First-principles data

formula	space group	functional	result
YRh2Bi2	Pmmn	r²SCAN	ρλ figure of merit along the worst transport axis 43.9 ×10⁻¹⁶ Ω m²
IrSrBa4	C2/c, monoclinic	r²SCAN	ρλ figure of merit along the worst transport axis 74.9 ×10⁻¹⁶ Ω m²; charge-current spin polarization P_j 8 %
In2PdBa8	C2/m, monoclinic	r²SCAN	ρλ figure of merit along the worst transport axis 412 ×10⁻¹⁶ Ω m²
Zn3IrSc4	P4/mmm, tetragonal	r²SCAN	ρλ figure of merit along the worst transport axis 16.7 ×10⁻¹⁶ Ω m²